Computed values

formula	space group	system	experimental value	theory	result
Ti9O2N8(2-10) surface	P-1	-	-	r²SCAN	electron work function 2.84 eV
LiBiO3(001) surface	C2/m	slab: large	-	the study of adsorption in HSE06+D4 (starting from r²SCAN's structures)	energy of adsorption of OH from the D4-corrected HSE06 hybrid functional 2.47 eV
BaPdSi	P-6m2	-	-	r²SCAN+rVV10	V/N 25.6 A^3/atom
Ti3Si2	P4/mbm	-	-	r²SCAN	average energy of a set of vacancies 2.65 eV
Ni2SbTe	P-6m2	-	-	r²SCAN	V/N 17.7 A^3/atom
Zn2GaPN4	Pm	-	-	r²SCAN	modulus of elasticity in shear 107 GPa; Young's modulus of elasticity 272 GPa
CuSe	P63mc	-	CuSe (P63/mmc): cohesive energy 603 kJ/mol, or 3.12 eV per atom (heats of formation); CuSe (klockmannite, P63/mmc): density 6.122 g/cm³ (298 K, X-ray density)	r²SCAN	crystallographic density Dx 5.90 g/cc; ΔE vs. competing phases 31 meV per atom; E_coh 3.39 eV per atom; DOS at the Fermi level 0.73 per eV per atom
Y2(CN2)NCl	Cmmm	-	-	r²SCAN	depth of the in-gap state of the self-trapped hole 0.96 eV; self-trapping energy for holes 0.18 eV
CoRuPd	R-3m	-	-	r²SCAN	crystallographic density Dx 11.12 g/cc; ΔE vs. competing phases 111 meV per atom; E_coh 4.94 eV per atom; DOS at the Fermi level 0.97 per eV per atom
Na6SrBr8	Fm-3m	-	-	r²SCAN+rVV10	crystallographic density Dx 3.42 g/cc; ΔE vs. competing phases 24 meV per atom; E_coh 3.27 eV per atom
In8Se7S5	Imm2	-	-	r²SCAN+rVV10	calculated electronic band gap 1.09 eV
Hg8Cd15SnSe8S16	P1	-	-	r²SCAN+rVV10	magnetic moment 0.00 μB per atom
TaRh2Pt(110) surface	P4/mmm	-	-	r²SCAN	electron work function 4.18 eV
CsBeSiH5	Pnnm	-	-	r²SCAN	calculated electronic band gap 3.68 eV
2H-NbSe2	P63/mmc	scheme: MBD-FI, parts: layers	-	HSE06+MBD-FI (on r²SCAN+rVV10's structures)	exfoliation energy E_exf from HSE06 with the MBD-FI dispersion correction 21.6 meV/Å²
FeB4	Pnnm	-	-	r²SCAN	modulus of elasticity in shear 206 GPa; Young's modulus of elasticity 498 GPa
V4Si9	C222	-	-	r²SCAN	formation energy per atom -0.35 eV per atom
Rh5Bi8(101) surface	C2/m	-	-	r²SCAN+rVV10	specific surface energy 0.69 J/m^2
NaMgPd3Pt3AlSi3	Cm	-	-	r²SCAN	formation energy per atom -0.71 eV per atom
Pd8Au7In3(221) surface	Cmmm	-	-	r²SCAN+rVV10	specific surface energy 1.60 J/m^2
YZrCo2(001) surface	Amm2	NSP calculation	-	PBEsol	specific surface energy 1.24 J/m^2
YAu3	Cmcm	-	-	r²SCAN	crystallographic density Dx 13.64 g/cc; ΔE vs. competing phases 50 meV per atom; E_coh 4.31 eV per atom; DOS at the Fermi level 0.39 per eV per atom
FeCo2Al4	I4/mmm	-	-	r²SCAN	modulus of elasticity in shear 102 GPa; Young's modulus of elasticity 244 GPa
TiNbMoN3(11-20) surface	R3	-	-	r²SCAN	specific surface energy 2.95 J/m^2